Simulation summary

Compound  Symmetry  Method  Remark  E_mix (ref. WRh2 and VRh2, both I4/mmm) [meV per atom]
VW3Rh8 intermetallic  C2/m  r2SCAN+SOC  doubtful: it includes the strain energy of another functional's geometry  2.278